Simulation summary

clean Ru(0001) surface, reaction RuO4 → RuO3* + O* at a full inhibitor layer of hexafluoroacetylacetone (enol) (bound by Hhfac → C5HO2F6* + ½ H2; 2.5 per nm²), 1.57 nm² cell | optB88-vdW//r2SCAN+rVV10 (remark: not checked against measurements; other bonds change too) | reaction energy (from the separated reactants to the adsorbed products) -3.76 eV